Calculated properties

When Ba4Zr3TaO12 (Im-3m, No. 229) is calculated with MACE-MPA-0 (machine-learned potential), the bulk modulus is 150 GPa.

When Sn2SSe (Pmm2, No. 25) (uniaxial strain ∥ [010]: -1.5%) is calculated with DFT-PBE, the volume is 27.0 Å³/atom.